Calculated properties

## amorphous In-Ga-Zn oxide (In:Ga:Zn = 4:2:3), O atom (bonded to 1 In, 2 Ga and 1 Zn; 2.94 Å from the defect) at interstitial H (charge -1; as H on metal; nearest metals In at 1.9 Å, In at 1.9 Å, Zn at 3.5 Å, Zn at 3.5 Å and In at 3.6 Å)
DFT (r2SCAN) results
remark: such values missed their lab check; a learned potential made the glass; usually not the lowest form at this charge; includes a lasting rearrangement of the glass
quadrupole coupling C_Q of ¹⁷O: -1.64 MHz
field-gradient asymmetry η: 0.78

## amorphous oxide with a metal composition of In:Ga:Zn = 1:3:6, O atom (of a hydroxyl; neighbours Zn at 1.94 Å (which has 3 O), Zn at 2.01 Å (4 O), Zn at 2.15 Å (4 O); H at 0.994 Å; 0.99 Å from the defect) at interstitial H (charge +1; as a hydroxyl; nearest metals Zn at 2.4 Å, Zn at 2.5 Å, Zn at 2.5 Å, Zn at 2.6 Å and Ga at 2.8 Å)
LAK on r2SCAN geometries results
remark: such values missed their lab check; a learned potential made the glass
quadrupole coupling C_Q of ¹⁷O: -4.71 MHz
field-gradient asymmetry η: 0.72

## amorphous oxide with a metal composition of In:Ga:Zn = 5:1:3, O atom (bonded to 3 In and 1 Zn; 3.23 Å from the defect) at interstitial H (charge -1; as H on metal; nearest metals In at 1.8 Å, Zn at 1.9 Å, In at 2.7 Å, Zn at 2.8 Å and Zn at 3.6 Å)
DFT (r2SCAN) results
remark: such values missed their lab check; a learned potential made the glass; usually not the lowest form at this charge
quadrupole coupling C_Q of ¹⁷O: 1.71 MHz
field-gradient asymmetry η: 0.69

## amorphous InGaO_x (In/Ga = 2/1), O atom (bonded to 3 In and 1 Ga at 1.87 to 2.64 Å), defect-free, quenched sample 2
HSE06 on r2SCAN geometries results
remark: such values missed their lab check; a learned potential made the glass
quadrupole coupling C_Q of ¹⁷O: 3.35 MHz

## amorphous oxide with a metal composition of In:Ga:Zn = 2:1:1, O atom (bonded to 2 In and 1 Ga; 2.86 Å from the defect) at an O vacancy (charge 0; the missing O was bonded to 2 In, 1 Ga and 1 Zn; nearest metals Ga at 1.7 Å, In at 2.0 Å, In at 2.2 Å, Zn at 2.2 Å and Zn at 3.1 Å)
HSE06 on r2SCAN geometries results
remark: such values missed their lab check; a learned potential made the glass; it may ionize in a larger cell
quadrupole coupling C_Q of ¹⁷O: 3.38 MHz

## amorphous In-Ga-Zn oxide (In:Ga:Zn = 10:1:1), O atom (bonded to 4 In; 3.53 Å from the defect) at an O vacancy (charge 0; the missing O was bonded to 3 In; nearest metals In at 1.7 Å, In at 2.1 Å, In at 2.1 Å, In at 3.1 Å and In at 3.6 Å)
DFT (r2SCAN) results
remark: such values missed their lab check; a learned potential made the glass
quadrupole coupling C_Q of ¹⁷O: 2.85 MHz
field-gradient asymmetry η: 0.35

## amorphous GaZnO_x (Ga/Zn = 1/2), O atom (bonded to 1 Ga and 3 Zn at 1.93 to 2.02 Å), defect-free, quenched sample 1
LAK on r2SCAN geometries results
remark: such values missed their lab check; a learned potential made the glass
quadrupole coupling C_Q of ¹⁷O: 1.43 MHz

## amorphous oxide with a metal composition of In:Ga:Zn = 1:1:2, O atom (bonded to 2 In and 2 Zn at 1.92 to 2.24 Å), defect-free, quenched sample 2
DFT (r2SCAN) results
remark: such values missed their lab check; a learned potential made the glass
quadrupole coupling C_Q of ¹⁷O: -1.57 MHz
field-gradient asymmetry η: 0.49

## amorphous GaZnO_x (Ga/Zn = 1/1), O atom (bonded to 4 Zn; 3.13 Å from the defect) at an O vacancy (charge +2; the missing O was bonded to 2 Ga and 2 Zn; nearest metals Ga at 2.5 Å, Zn at 2.6 Å, Zn at 3.0 Å, Ga at 3.1 Å and Zn at 3.1 Å)
LAK on r2SCAN geometries results
remark: such values missed their lab check; a learned potential made the glass
quadrupole coupling C_Q of ¹⁷O: 1.90 MHz

## amorphous oxide with a metal composition of In:Ga:Zn = 1:1:4, O atom (bonded to 1 In, 1 Ga and 1 Zn; 2.38 Å from the defect) at an O vacancy (charge 0; the missing O was bonded to 1 In, 1 Ga and 1 Zn; nearest metals Ga at 1.4 Å, Zn at 1.5 Å, In at 2.8 Å, Ga at 3.3 Å and Zn at 3.5 Å)
DFT (r2SCAN) results
remark: such values missed their lab check; a learned potential made the glass
quadrupole coupling C_Q of ¹⁷O: 3.52 MHz
field-gradient asymmetry η: 0.77

## amorphous InGaZnO4, O atom (bonded to 2 In and 2 Ga; 3.76 Å from the defect) at interstitial H (charge +1; as a hydroxyl; nearest metals Ga at 2.4 Å, Ga at 2.6 Å, In at 2.7 Å, In at 2.8 Å and In at 2.8 Å)
HSE06 on r2SCAN geometries results
remark: such values missed their lab check; a learned potential made the glass
quadrupole coupling C_Q of ¹⁷O: -2.66 MHz

## amorphous In-Ga-Zn oxide (In:Ga:Zn = 3:1:1), O atom (bonded to 2 Ga and 1 Zn; 2.61 Å from the defect) at interstitial H (charge -1; as a hydroxyl; nearest metals Zn at 2.3 Å, Zn at 2.4 Å, Ga at 2.5 Å, Ga at 2.6 Å and In at 2.6 Å)
DFT (r2SCAN) results
remark: such values missed their lab check; a learned potential made the glass; it may ionize in a larger cell; metals trap two of the electrons, and in HSE06 such forms are almost never as stable as charge +1
quadrupole coupling C_Q of ¹⁷O: 4.86 MHz
field-gradient asymmetry η: 0.73